{"compound": "amorphous In-Ga-Zn oxide (In:Ga:Zn = 2:1:2)", "system": "In atom (with a share of the trapped electrons; neighbours O at 2.11, 2.13, 2.14 and 2.39 Å; nearest metal Ga at 3.00 Å; 1.9 Å from the defect) at an O vacancy (charge 0; the missing O was bonded to 2 In and 2 Ga; nearest metals In at 1.9 Å, Ga at 2.1 Å, Ga at 2.2 Å, In at 2.4 Å and Zn at 2.9 Å)", "method": "HSE06 ΔSCF on r2SCAN geometries", "remark": "not checked against measurements; a learned potential made the glass; it may ionize in a larger cell", "In 3d XPS binding energy shift vs. the mean over In atoms in the defect-free film [eV]": -1.06}
{"compound": "amorphous In-Ga mixed oxide with a molar In-to-Ga ratio of 2:1", "system": "In atom (neighbours O at 2.11, 2.14, 2.22, 2.25, 2.28 and 2.29 Å; nearest metal Ga at 3.14 Å; 2.23 Å from the defect) at an O vacancy (charge +2; the missing O was bonded to 2 In and 1 Ga; nearest metals In at 2.2 Å, In at 2.2 Å, Ga at 2.9 Å, In at 3.1 Å and Ga at 3.2 Å)", "method": "r2SCAN ΔSCF", "remark": "not checked against measurements; a learned potential made the glass; without the cell's charged background, about 0.2 eV higher per unit of positive charge", "In 3d XPS binding energy shift vs. the mean over In atoms in the defect-free film [eV]": 0.21}